* low-density a-InGaZnO4 (ρ = 4.75 g/cm³), In atom (neighbours O at 2.08, 2.20, 2.25 and 2.30 Å; nearest metal Ga at 2.91 Å; 2.83 Å from the defect) with the most spin in its sphere at an O vacancy holding one H (charge 0; as H on metal; the missing O was bonded to 1 In, 1 Ga and 1 Zn; nearest metals Zn at 1.7 Å, Ga at 1.9 Å, In at 2.8 Å, Ga at 3.2 Å and Zn at 3.7 Å): LAK on r²SCAN geometries (remark: not checked against measurements; a learned potential made the glass; it may ionize in a larger cell; the isotropic part lacks core polarization; this form is never the stable one in HSE06) ¹¹⁵In Fermi contact hyperfine coupling 4222 MHz, smallest-magnitude principal value of the ¹¹⁵In hyperfine tensor 4151 MHz, ¹¹⁵In hyperfine coupling tensor principal component (intermediate in magnitude) 4158 MHz, ¹¹⁵In hyperfine coupling tensor principal component (largest in magnitude) 4358 MHz